Computed values

DFT-r2SCAN gives YSc₅Zn₆ in Immm a ρ × λ (worst axis) of 16.4 ×10⁻¹⁶ Ω m².